{"compound": "LaAlO3 glass", "system": "reaction Al-O + CH3OH → Al-OCH3 + H-O of one molecule with one Al-O bond, one typical scissile bond of 1.81 Å, first coordination shell of the attacked Al: 4 O, of the leaving O: 2 Al, 2 La at 94°, 97° and 158° from the bond", "method": "transition-state theory on r²SCAN+rVV10", "remark": "not checked against measurements; a learned potential made the glass; other bonds change too; may be several orders of magnitude too high; the search is unsure in glasses with a metal; rough, as the saddle's unstable mode wasn't resolved; the attacked bond doesn't fully break; no tunnelling or back reaction", "log10 of the rate per bond in s⁻¹ (in equilibrium with the gas at 1 bar, 25 °C)": -48.0}
{"compound": "GeSe2 glass", "system": "reaction Se-Se + HBr → Se-Br + H-Se of one molecule with one Se-Se bond, at one typical 2.35 Å bond, attacked Se bonded to 1 Se and 1 Ge, leaving Se bonded to 1 Se and 1 Ge at 91° to the bond", "method": "transition-state theory on r²SCAN+rVV10", "remark": "not checked against measurements; a learned potential made the glass; includes a lasting rearrangement of the glass; no tunnelling or back reaction", "log10 of the rate per bond in s⁻¹ (in equilibrium with the gas at 1 bar, 400 °C)": -2.6, "log10 of the rate per bond in s⁻¹ (in equilibrium with the gas at 1 bar, 900 °C)": 1.0}
{"compound": "GeO2 glass", "system": "reaction Ge-O + CH3OH → Ge-OCH3 + H-O of one molecule with one Ge-O bond, attack at the Ge of one GeO4 unit, 1.74 Å bond taken as typical, leaving O shared by 2 Ge with a bridging angle of 126°", "method": "transition-state theory on r²SCAN+rVV10", "remark": "not checked against measurements; a learned potential made the glass; other bonds change too; may be several orders of magnitude too high; the highest of 2 saddles; no tunnelling or back reaction", "log10 of the rate per bond in s⁻¹ (in equilibrium with the gas at 1 bar, 25 °C)": -9.6}
{"compound": "ZrSiO4 glass", "system": "reaction Si-O + NH3 → Si-NH2 + H-O of one molecule with one Si-O bond, single typical site, bond length 1.64 Å, target Si coordination: 4 O, leaving O coordination: 1 Si and 2 Zr, angles to the bond at O: 113°, 132°", "method": "transition-state theory on r²SCAN+rVV10", "remark": "not checked against measurements; a learned potential made the glass; other bonds change too; may be several orders of magnitude too high; the search is unsure in glasses with a metal; rough, as the saddle's unstable mode wasn't resolved; no tunnelling or back reaction", "log10 of the rate per bond in s⁻¹ (in equilibrium with the gas at 1 bar, 25 °C)": -41.2}
{"compound": "InGaZnO4 glass", "system": "reaction Ga-O + CH3OH → Ga-OCH3 + H-O of one molecule with one Ga-O bond, for cleavage of one 1.84 Å bond chosen for its low final-state energy, with attack on Ga bound to 4 O and the leaving O bridging 2 Ga and 1 Zn at 111° and 123° to the cleaved bond", "method": "transition-state theory on r²SCAN+rVV10", "remark": "not checked against measurements; a learned potential made the glass; other bonds change too; the search is unsure in glasses with a metal; rough, as the saddle's unstable mode wasn't resolved; no tunnelling or back reaction", "log10 of the rate per bond in s⁻¹ (in equilibrium with the gas at 1 bar, 400 °C)": -5.9, "log10 of the rate per bond in s⁻¹ (in equilibrium with the gas at 1 bar, 900 °C)": -1.9}
{"compound": "Ta2O5 glass", "system": "reaction Ta-O + H2S → Ta-SH + H-O of one molecule with one Ta-O bond, one site picked for a low-lying product, d(Ta–O) = 1.94 Å, ∠Ta–O–Ta = 133°, attacked Ta bound to 6 O, leaving O to 2 Ta", "method": "transition-state theory on r²SCAN+rVV10", "remark": "not checked against measurements; a learned potential made the glass; other bonds change too; may be several orders of magnitude too high; the search is unsure in glasses with a metal; the attacked bond doesn't fully break; a higher saddle may lie on the way; no tunnelling or back reaction", "log10 of the rate per bond in s⁻¹ (in equilibrium with the gas at 1 bar, 25 °C)": -58.5}
{"compound": "amorphous SiBCN with 8 at.% H (Si28B24N54C8H10 model)", "system": "reaction Si-C + CH3OH → Si-OCH3 + H-C of one molecule with one Si-C bond, one bond chosen as representative, 1.9 Å long, coordination 2 N + 2 C at the attacked Si and 2 B + 2 Si at the leaving C, angles to the bond at that C 95°, 115°, 130°", "method": "transition-state theory on r²SCAN+rVV10", "remark": "not checked against measurements; the glass is a bond-switching model; other bonds change too; this glass's gap and easiest reactions may be those of defects; may be several orders of magnitude too high; the attacked bond doesn't fully break; no tunnelling or back reaction", "log10 of the rate per bond in s⁻¹ (in equilibrium with the gas at 1 bar, 25 °C)": -51.7}
{"compound": "hydrogenated amorphous silicon, with 10% H (modelled as H12Si108)", "system": "reaction Si-Si + H2S → Si-SH + H-Si of one molecule with one Si-Si bond, at one 2.29 Å bond picked as typical, with the attacked Si bonded to 1 H and 3 Si, and the leaving Si to 4 Si at angles of 103°, 113° and 123° to the bond", "method": "transition-state theory on r²SCAN+rVV10", "remark": "not checked against measurements; a learned potential made the glass; some cells of the glass have a lower form; may be several orders of magnitude too high; the attacked bond doesn't fully break; no tunnelling or back reaction", "log10 of the rate per bond in s⁻¹ (in equilibrium with the gas at 1 bar, 25 °C)": -23.7}
{"compound": "Zn2SiO4 glass", "system": "reaction Zn-O + HF → Zn-F + H-O of one molecule with one Zn-O bond, one representative bond of length 1.95 Å between the attacked Zn (bound to 4 O) and the departing O (bound to 1 Si and 2 Zn, at 109° and 135° to the bond)", "method": "transition-state theory on r²SCAN+rVV10", "remark": "not checked against measurements; a learned potential made the glass; other bonds change too; may be several orders of magnitude too high; the search is unsure in glasses with a metal; rough, as the saddle's unstable mode wasn't resolved; the attacked bond doesn't fully break; a higher saddle may lie on the way; no tunnelling or back reaction", "log10 of the rate per bond in s⁻¹ (in equilibrium with the gas at 1 bar, 25 °C)": -5.5}
{"compound": "amorphous TiO2", "system": "reaction Ti-O + CH3OH → Ti-OCH3 + H-O of one molecule with one Ti-O bond, at one 1.96 Å bond picked as typical, with the attacked Ti bonded to 6 O, and the leaving O to 3 Ti at angles of 99° and 102° to the bond", "method": "transition-state theory on r²SCAN+rVV10", "remark": "not checked against measurements; a learned potential made the glass; other bonds change too; may be several orders of magnitude too high; the search is unsure in glasses with a metal; rough, as the saddle's unstable mode wasn't resolved; the attacked bond doesn't fully break; no tunnelling or back reaction", "log10 of the rate per bond in s⁻¹ (in equilibrium with the gas at 1 bar, 25 °C)": -62.1}